First-principles data

Calculations on the WCl₅⁺ + H + 2e⁻ channel in electron ionization of gaseous WHCl₅ with PBE0-D3(BJ)//ωB97X-D3(BJ) (remark: not checked against measurements) yield a thermochemical threshold energy at 0 K of 9.85 eV.
Calculations on electron-impact ion-pair formation from gas-phase WO₂Cl₂ giving WOCl₂⁺ and O⁻ with r2SCAN-D4//ωB97X-D3(BJ) (remark: not checked against measurements) yield a thermochemical threshold energy at 0 K of 14.38 eV.
With PBE0-D3(BJ)//ωB97X-D3(BJ), we obtain for the ionizing electron–molecule collision e + Ni(CO) → CO + Ni⁺ + 2e in the gas phase (remark: not checked against measurements) a thermochemical threshold energy at 0 K of 9.22 eV.
Calculations on the gas-phase dissociative electron attachment e⁻ + Sn(OMe) → Sn⁻ + OCH3 with ωB97M-V//ωB97X-D3(BJ) (remark: not checked against measurements) yield a thermochemical threshold energy at 0 K of 1.97 eV.